Calculated properties

AgCu2SbSe4 (#121), mercury-for-silver substitution (Hg(Ag)), 1 in every 4 substituted / r²SCAN-L / N(E) within ~0.4 eV of EF: 0.310 states/eV per atom